tetragonal Cs5AuBr4 (space group No. 139); MACE-MPA-0 (machine-learned potential) (remark: without LO-TO splitting); highest zone-center phonon: 81 cm-1
rhombohedral TlAsTe2 (space group No. 160); PBEsol (remark: without LO-TO splitting); highest zone-center phonon: 173 cm-1
AlNbO4 (space group I41md); PBEsol (remark: without LO-TO splitting); highest zone-center phonon: 847 cm-1
Sc6O5 (space group C2/m); PBEsol (remark: without LO-TO splitting); highest zone-center phonon: 480 cm-1
RbLiHgF6 (space group P312); PET-MAD-S 1.6 (machine-learned potential) (remark: without LO-TO splitting); highest zone-center phonon: 466 cm-1
hexagonal K2AgAuTe2 (space group No. 187); PBEsol (remark: without LO-TO splitting); highest zone-center phonon: 154 cm-1
Mg5Ga4Al4 (space group I4/m); SevenNet-l3i5 (machine-learned potential) (remark: without LO-TO splitting); highest zone-center phonon: 225 cm-1
Hf3Zn2In (space group P4/mmm); PBEsol (remark: without LO-TO splitting); highest zone-center phonon: 189 cm-1
trigonal HgZnSeTe (space group No. 156); PBEsol (remark: without LO-TO splitting); highest zone-center phonon: 190 cm-1
HfTaMn2 (space group P4/mmm); PBEsol (remark: without LO-TO splitting); highest zone-center phonon: 277 cm-1
monoclinic Fe2Pt2Ni3 (space group No. 12); EAM (force field) (remark: without LO-TO splitting); highest zone-center phonon: 266 cm-1
SnHgSe2 (space group R3m); SevenNet-0+D3(BJ) (machine-learned potential) (remark: without LO-TO splitting); highest zone-center phonon: 200 cm-1
orthorhombic Ba2MgBi2 (space group No. 72); PET-MAD-S 1.6 (machine-learned potential) (remark: without LO-TO splitting); highest zone-center phonon: 246 cm-1
MgRuGa (space group I4mm); PET-MAD-S 1.6 (machine-learned potential) (remark: without LO-TO splitting); highest zone-center phonon: 321 cm-1
hexagonal SrCaGe (space group No. 189); PBEsol (remark: without LO-TO splitting); highest zone-center phonon: 210 cm-1
tetragonal La6ZnIn (space group No. 139); SevenNet-l3i5 (machine-learned potential) (remark: doubtful: it relaxed to a cell whose proportions differ from the given one's by over 8%; without LO-TO splitting); highest zone-center phonon: 91 cm-1
hexagonal BaNi3 (space group No. 194); PBEsol (remark: without LO-TO splitting); highest zone-center phonon: 273 cm-1
rhombohedral K2AgNiBr6 (space group No. 148); r2SCAN (remark: without LO-TO splitting); highest zone-center phonon: 197 cm-1
orthorhombic BeCdSe2 (space group No. 33); PET-OMat-S (machine-learned potential) (remark: without LO-TO splitting); highest zone-center phonon: 488 cm-1
monoclinic RuFeP4 (space group No. 10); PBEsol (remark: without LO-TO splitting); highest zone-center phonon: 500 cm-1
FeCoPtNi (space group I-4m2); PBEsol (remark: without LO-TO splitting); highest zone-center phonon: 243 cm-1
tetragonal MgHf4In5 (space group No. 123); PBEsol (remark: without LO-TO splitting); highest zone-center phonon: 204 cm-1
tetragonal IrRh8 (space group No. 139); PET-OMAD-S (machine-learned potential) (remark: without LO-TO splitting); highest zone-center phonon: 228 cm-1
tetragonal RuIr8 (space group No. 139); PBEsol (remark: without LO-TO splitting); highest zone-center phonon: 214 cm-1
MgFe4Sn6 (space group I-42m); PBEsol (remark: without LO-TO splitting); highest zone-center phonon: 304 cm-1
hexagonal ScZr2Zn6 (space group No. 191); PET-MAD-S 1.6 (machine-learned potential) (remark: without LO-TO splitting); highest zone-center phonon: 235 cm-1
Mg3Rh2Cu (space group P4/mmm); PBEsol (remark: without LO-TO splitting); highest zone-center phonon: 339 cm-1
tetragonal Y3Co2Ni (space group No. 123); PBEsol (remark: without LO-TO splitting); highest zone-center phonon: 201 cm-1
hexagonal Zr3Ir2AuAl3 (space group No. 189); PBEsol (remark: without LO-TO splitting); highest zone-center phonon: 328 cm-1
orthorhombic Ca2AgGa5 (space group No. 63); PBEsol (remark: without LO-TO splitting); highest zone-center phonon: 246 cm-1
cubic Mg2NiAg (space group No. 225); PBEsol (remark: without LO-TO splitting); highest zone-center phonon: 283 cm-1
Ta4Rh5 (space group I4/mmm); PET-OMat-S (machine-learned potential) (remark: without LO-TO splitting); highest zone-center phonon: 212 cm-1